Calculated properties

EtSH adsorbed on GaAs(110), with one OH on each top Ga and one H on each top As, coverage 0.74 per nm², reacted: split into C2H5S (on Ga) and H (on O), 1 S-H bond opened by RPBE-D3//r²SCAN+rVV10 (remark: not checked against measurements; the surface is metastable, as it has a lower form; other products may be lower) → reaction energy for chemisorption from the gas, with reaction at the surface (negative = exothermic) -0.66 eV
CF4 adsorbed on bare β-Si3N4(0001), coverage 0.67 per nm², reacted: split into CF2 (on N) and 2 × F (on Si), 2 C-F bonds opened by RPBE-D3//r²SCAN+rVV10 (remark: not checked against measurements; the surface is metastable, as it has a lower form; other products may be lower) → reaction energy for chemisorption from the gas, with reaction at the surface (negative = exothermic) -5.03 eV